Computed values

At the HSE06 level, Ru in an interstitial position (Ru_i) in α-beryllia shows a distance from the Ru atom to its nearest neighbour, O (charge +4) of 1.86 Å, a distance from the Ru atom to its nearest neighbour, O (charge +3) of 1.94 Å, a distance from the Ru atom to its nearest neighbour, O (charge +2) of 2.01 Å, a distance from the Ru atom to its nearest neighbour, O (charge +1) of 2.04 Å, a distance from the Ru atom to its nearest neighbour, Be (charge 0) of 1.89 Å and a distance from the Ru atom to its nearest neighbour, Be (charge -1) of 1.86 Å.

At the r2SCAN level, Ru in an interstitial position (Ru_i) in quartz-type germanium oxide shows a distance from the Ru atom to its nearest neighbour, O (charge +5) of 1.83 Å, a distance from the Ru atom to its nearest neighbour, O (charge +2) of 2.06 Å, a distance from the Ru atom to its nearest neighbour, O (charge +1) of 1.98 Å and a distance from the Ru atom to its nearest neighbour, O (charge 0) of 2.09 Å.

According to HSE06, Ru substituting for Y (Ru_Y) in rhombohedral yttrium oxide fluoride has a distance from the Ru atom to its nearest neighbour, O (charge -3) of 2.09 Å and a displacement of the Ru atom from the lattice site (charge -3) of 1.25 Å.

At the DD-RSH-CAM level, Ru substituting for Al (Ru_Al) in Y3Al5O12 garnet (substitutional site 16a, coordination number 6 with O ligands, mean bond length at the site 1.92 Å) shows a distance from the Ru atom to its nearest neighbour, O (charge +3) of 1.92 Å, a displacement of the Ru atom from the lattice site (charge +3) of 0.01 Å, a distance from the Ru atom to its nearest neighbour, O (charge +2) of 1.92 Å, a displacement of the Ru atom from the lattice site (charge +2) of 0.00 Å, a distance from the Ru atom to its nearest neighbour, O (charge +1) of 1.97 Å and a displacement of the Ru atom from the lattice site (charge +1) of 0.00 Å.

At the DD-RSH-CAM level, Ru on Ta's site in B-Ta2O5 (C2/c) shows a distance from the Ru atom to its nearest neighbour, O (charge +3) of 1.70 Å, a displacement of the Ru atom from the lattice site (charge +3) of 0.29 Å, a distance from the Ru atom to its nearest neighbour, O (charge +1) of 1.86 Å, a displacement of the Ru atom from the lattice site (charge +1) of 0.17 Å, a distance from the Ru atom to its nearest neighbour, O (charge 0) of 1.78 Å and a displacement of the Ru atom from the lattice site (charge 0) of 0.11 Å.

According to DD-RSH-CAM, Ru substituting for Y (Ru_Y) in cubic yttrium(III) oxide (substitutional site 8a, coordination number 6 with O ligands, mean bond length at the site 2.28 Å) has a distance from the Ru atom to its nearest neighbour, O (charge -2) of 2.52 Å, a displacement of the Ru atom from the lattice site (charge -2) of 0.00 Å, a distance from the Ru atom to its nearest neighbour, O (charge -3) of 2.24 Å, a displacement of the Ru atom from the lattice site (charge -3) of 1.01 Å, a distance from the Ru atom to its nearest neighbour, O (charge -4) of 2.06 Å and a displacement of the Ru atom from the lattice site (charge -4) of 1.31 Å.

According to HSE06, Ru on Ti's site in rutile TiO2 (P42/mnm) has a distance from the Ru atom to its nearest neighbour, O (charge +4) of 1.80 Å, a displacement of the Ru atom from the lattice site (charge +4) of 0.01 Å, a distance from the Ru atom to its nearest neighbour, O (charge +3) of 1.86 Å, a displacement of the Ru atom from the lattice site (charge +3) of 0.00 Å, a distance from the Ru atom to its nearest neighbour, O (charge +2) of 1.84 Å and a displacement of the Ru atom from the lattice site (charge +2) of 0.00 Å.

According to r2SCAN, Ru substituting for Ba (Ru_Ba) in tetragonal barium titanium oxide (remark: the perfect host is probably unstable at 0 K) has a distance from the Ru atom to its nearest neighbour, O (charge +1) of 1.91 Å, a displacement of the Ru atom from the lattice site (charge +1) of 1.03 Å, a distance from the Ru atom to its nearest neighbour, O (charge 0) of 1.98 Å, a displacement of the Ru atom from the lattice site (charge 0) of 1.06 Å, a distance from the Ru atom to its nearest neighbour, O (charge -1) of 2.04 Å and a displacement of the Ru atom from the lattice site (charge -1) of 1.55 Å.